Simulation summary

| formula | space group | system | functional | remark | Voronoi spin population of the atom [electrons] |
|---|---|---|---|---|---|
| 4H-carborundum | P63mc | F-Ti pair (F_i–Ti_Si), 4H polytype, charge 0, spin 1/2, on the quasi-cubic site of Si, about Cs symmetry, nucleus: Ti with 1 F at 1.87 Å, 4 C at 1.99 to 2.20 Å and 3 Si at 2.53 to 2.58 Å, part of the defect and with the most spin | DD-PBE0 on HSE06 geometries | this charge is never the stable one | 0.603 |
| monoclinic hafnium(IV) oxide | P21/c | Ta-Ba pair (Ta_Hf–Ba_Hf), charge 0, spin 1/2, about C1 symmetry, nucleus: Ta with 7 O at 1.85 to 2.24 Å, part of the defect, 4.68 Å from the atom with the most spin | PBEsol on HSE06 geometries | this charge is never the stable one | 0.000 |